First-principles data

## α-cristobalite SiO2(101) with 4.9 single silanols per nm², etch step (*O)3Si(OH) + FNO(g) → (*O)3SiF + OH(NO)(g) (FNO replacing OH), 1.63 nm² cell
r²SCAN+rVV10 results
length of the new Si-F bond in the product: 1.57 Å